Computed values

[r2SCAN+rVV10] orthorhombic Pb2Rb2Te3 (Pnma, #62): average surface energy γ_avg of the Wulff particle = 0.28 J/m², flatness of the equilibrium crystal shape = 1.101, elongation of the equilibrium morphology = 1.09, sphericity of the Wulff shape = 0.92, formation energy ΔEf for a 5 nm crystallite = -0.694 eV/atom
[DD-RSH-CAM with spin-orbit coupling] ZnScGaO4 (R3m): calculated excess of the smallest direct bandgap over the fundamental bandgap at the DD-RSH-CAM level = 0.00 eV
[r²SCAN] EuNb8O14 (Pbam): bulk elastic modulus = 192 GPa
[r2SCAN+rVV10] tetragonal AlCd2CuSe4 (I-4, #82): ΔHf = -0.73 eV/atom
[HSE06 with spin-orbit coupling where it matters, at 300 K] AgCdInSe3 (Cm): m*_DOS,h (HSE06) = 1.19 m_0
[HSE] Y4Zr3O12 (P-1), neutral O vacancy: ΔM_tot per vacancy = 0.00 μ_B
[r²SCAN] tetragonal Rh2KGe2 (I4/mmm, #139): ΔHf = -0.50 eV/atom
[r²SCAN] monoclinic GaHf2Ge (P21/m, #11), neutral V_Hf: ΔM_tot per vacancy = 0.00 μ_B
[r²SCAN] monoclinic TaTi2C2 (C2/c, #15): V/N = 12.5 Å³ per atom
[r2SCANh] MgZn7Ti8N16 (P1): volumetric mass density = 4.72 g cm⁻³, E_compound − E_competing phases = 10 meV atom⁻¹
[r²SCAN] tetragonal Zn5Sr2Si3 (P4mm, #99), (104) slab: surface energy γ = 0.99 J/m²
[r2SCAN+D4] monoclinic HgAgBr3 (P21/m, #11), (10-1) slab: surface energy γ = 0.14 J/m²